First-principles data

We ran TASK on a V_O–N complex near the o-Hf0.5Zr0.5O2(100)/a-SiO2 interface (0.7 Å from interface 1, on the orthorhombic Hf0.5Zr0.5O2 side) (remark: one site in one model; a metastable level in HSE06; the defect moves or rebonds away from this site; includes a wider rearrangement of the stack; the same calculation in HSE06 missed its lab check) and found that its transition level above valence band of orthorhombic Hf0.5Zr0.5O2 (+3/+2) is 1.77 eV.